Crystal	Space group	Case	Functional	Remark	Highest phonon wavenumber at q = 0 (without LO–TO splitting) [cm^-1]
monoclinic NbRh	#10	at p = 9 GPa	PBEsol	without LO-TO splitting	235
Cd3Sn2SeTe4	I4mm	-	PET-OMAD-S (machine-learned potential)	without LO-TO splitting	152
In5GaP5Bi	Pmm2	-	PET-MAD-S 1.6 (machine-learned potential)	without LO-TO splitting	338
orthorhombic NiAuIn	#74	-	PBEsol	without LO-TO splitting	254
monoclinic Ga<sub>3</sub>PAsSb	#8	-	SevenNet-0 (machine-learned potential)	without LO-TO splitting	321
orthorhombic Ti<sub>4</sub>AuAg	#65	-	SevenNet-0 (machine-learned potential)	without LO-TO splitting	263
rhombohedral Ti<sub>2</sub>Ru<sub>3</sub>P<sub>2</sub>	#160	-	PET-OMat-S (machine-learned potential)	without LO-TO splitting	312
Mg2ScSn	P4/mmm	+1.2% biaxial strain in the (001) plane	r2SCAN	without LO-TO splitting	271
orthorhombic VCrPt<sub>4</sub>	#47	-3% uniaxial strain parallel to [010]	r2SCAN	doubtful; without LO-TO splitting	247
monoclinic SrInClBr<sub>2</sub>	#11	-1.2% isotropic strain within the (001) plane	PBEsol	without LO-TO splitting	189
monoclinic K<sub>2</sub>Tl<sub>3</sub>InBr<sub>6</sub>	#5	-	r2SCAN	without LO-TO splitting	126
CdGaAsTe	R3m	-	PBEsol	without LO-TO splitting	223